Simulation summary

At the r2SCAN+rVV10 level, substitutional S on the Te site in cadmium(II) telluride shows a Bader charge of the S atom in charge state 0 of -0.93 e.